Calculated properties

When Ti3ZrTe8 in R-3m is calculated with r²SCAN+rVV10 (remark: doubtful), the D(E) averaged from about 0.4 eV below to about 0.4 eV above EF is 0.389 states/eV per atom. We ran PBE0 on LuSiNO2 in Imma and found that its calculated band gap Eg is 4.42 eV. We ran r²SCAN-L on HgBe7S6Se2 in P3m1 and found that its me* is 1.03 m0. We ran DFT-PBEsol on YMnPtP2 in I-4m2 and found that its E_f is -0.95 eV/atom. When BiLiSi2O6 in R3 is calculated with DFT-r2SCAN, the me* is 0.33 m0. We ran B3LYP on C9H5N in P-1 (under 3 GPa pressure) and found that its calculated minimum vertical band gap is 4.199 eV. We ran DFT-PBEsol on Mo3Co3Ru in R3m (at 8 GPa) and found that its volume is 12.6 Å³/atom. We ran HSEsol on Cu3Pd2Co2 in Imm2 and found that its calculated band gap Eg is 0.00 eV.